| formula | case | theory | remark | Bader charge of the reacting F atom at the transition state [e] | Bader charge of the reacting Si atom at the transition state [e] | Bader charge of the reacting Cl atom at the transition state [e] |
|---|---|---|---|---|---|---|
| GaF3(01-12) at its fivefold site | ligand transfer F* + SiCl4 → Cl* + SiFCl3, which hands Cl to a top Ga atom (originally bonded to 5 F; already with 1 Cl in place of as many F), 2.01 nm² cell | r2SCAN+rVV10 | other bonds change too; the saddle covers only a later part of the step | -0.86 | 3.02 | -0.60 |